DFT results

We ran DFT-PBE on Ta3VS10 (Pm) (remark: doubtful: it includes the strain energy of another functional's geometry) and found that its E_f is -0.6 eV per atom.